formula  space group  functional  SR exact-exchange weight from optimal tuning [%]  quadratic spread of the Wannier function used to tune the functional [Å²]
CsGaTe2  I4/mcm  an optimally tuned hybrid (PBE-based)  33.7  3.35